First-principles data

Li4 S3 Se3 Zr2 (space group Cm) by r²SCAN => lowest optical phonon at the zone centre (negative if imaginary) 51.89 cm⁻¹, mean electronic relative permittivity 5.648, long-wavelength refractive index (mean over directions) 2.377
Pb3 S5 Se1 Sn3 (space group Cm) by GGA-PBEsol => lowest optical phonon at the zone centre (negative if imaginary) 44.70 cm⁻¹
Mo1 N2 Ta1 (space group P-6) by PET-OMat-S (machine-learned potential) => lowest optical phonon at the zone centre (negative if imaginary) 136.7 cm⁻¹
Hf2 Pt1 V3 (space group R-3m), uniaxial [0001] strain of -1.5% by PET-OMAD-S (machine-learned potential) => lowest optical phonon at the zone centre (negative if imaginary) 109.2 cm⁻¹
Ga2 Ni1 Se4 (space group I-4) by PET-OMat-S (machine-learned potential) => lowest optical phonon at the zone centre (negative if imaginary) 65.99 cm⁻¹
Ag2 Li1 Si1 (space group Fm-3m), using the LiCu2Si cell parameters by HSE12s+SOC => lowest optical phonon at the zone centre (negative if imaginary) 172.4 cm⁻¹
As3 Ba1 (space group C2/m), (001)-plane biaxial strain: +1.6%, cell clamped out of plane by GGA-PBEsol => lowest optical phonon at the zone centre (negative if imaginary) 44.07 cm⁻¹
L12 VRh3, uniaxial [111] strain of +0.75% by MACE-MPA-0 (machine-learned potential) => lowest optical phonon at the zone centre (negative if imaginary) 115.3 cm⁻¹